| crystal | system | functional | remark | mean ICOHP before surface modification of the Si–Ge and Si–Si backbonds that stay unbroken (surface Si that binds 2 of the added F atoms) [eV] | ⟨ICOHP⟩ after modification (intact back bonds to Ge and Si, surface Si with 2 added F) [eV] |
|---|---|---|---|---|---|
| initially bare Si0.5Ge0.5(100), with buckled dimers (p(2×2)), after adsorbing 8.2 F per nm² | 1.23 nm² cell | r2SCAN+rVV10 | a rebuilt layer, which a real surface needn't reach; from a provisional projection; one random arrangement of the alloy | -5.50 | -5.68 |